1. monoclinic BaAuSbTe3(010) surface in P21/m, no. 11, slab thickness = 11.1 Å: r²SCAN conduction band minimum below the vacuum level 3.56 eV
2. rhombohedral CsO3Br(11-20) surface in R3m, no. 160, slab thickness = 6.4 Å: HISS+SOC conduction band minimum below the vacuum level 0.93 eV
3. orthorhombic In2VO5(001) surface in Cmcm, no. 63, slab thickness = 10.3 Å: MVS conduction band minimum below the vacuum level 4.27 eV
4. monoclinic Ge2Si(001) surface in C2, no. 5, d_slab = 12.1 Å, hydrogen termination: LDA conduction band minimum below the vacuum level 3.45 eV
5. orthorhombic tellurium (Te) in P212121, no. 19, (010) slab, slab thickness = 17.0 Å: WC conduction band minimum below the vacuum level 4.38 eV; vs experimental value: Te (P3121): electron affinity 4.6 eV
6. HgZn2S3 in P21, (110) surface, 11.4 Å film: PBEsol conduction band minimum below the vacuum level 4.33 eV
7. trigonal NaCuBrI(11-20) surface in P3m1, no. 156, slab thickness = 6.5 Å: r²SCAN conduction band minimum below the vacuum level 2.81 eV
8. monoclinic Li2NiO3(010) surface in C2/m, no. 12, slab thickness = 12.6 Å: r²SCAN (remark: doubtful) conduction band minimum below the vacuum level 5.73 eV